DFT results

A sheet of NiV2F12 (space group P-1) (2 layers) was studied in LDA+U (remark: doubtful), where its hole mass (harmonic mean over directions) equals 4.934 m_e. Within PBEsol, substitutional platinum on the rhodium site in Ir4Rh (space group C2/m) (1 out of 6) is found to have a substitution energy of 0.31 eV.